First-principles data

Compound  Symmetry  System  Functional  Volume [Å³ per atom]
Hg2TeSe  P3m1  2 + 2 superlattice  WC  32
SrCaCo2O4  P4/mmm  2 + 2 superlattice  PBE  13
InGaSb2  P3m1  4 + 4 superlattice  PET-MAD-S 1.6 (machine-learned potential)  32
WGaB  Cmcm  -  PBE  12
Ga3AlP2SbAs  Cm  1 + 1 superlattice  PET-OMat-S (machine-learned potential)  24
Hf4CN3  C2/m  -  optB86b-vdW  12
InAlP2  P-4m2  -  PET-MAD-S 1.6 (machine-learned potential)  23
BInP2  P-4m2  -  MS2  18
Co2NiIrAl4  P4/mmm  periodic 2/2 multilayer  PET-OMat-S (machine-learned potential)  12
Ta4GeSi7  Imm2  -  PBEsol  15
Cs2IBr  Pmmm  3 + 3 superlattice  PET-OMat-S (machine-learned potential)  47
zinc-blende AlP  -  -  PBE+D3  21
Pb2ZrTiO6  P4mm  2 + 2 superlattice  PBE  14
Zn4TeSSe2  P3m1  periodic 1/1 multilayer  LDA  22
Cs2CdPbF6  Fm-3m  periodic 1/1 multilayer  PET-MAD-S 1.6 (machine-learned potential)  20
ZrTiSi2N4O2  P1  2 + 2 superlattice  SevenNet-l3i5 (machine-learned potential)  15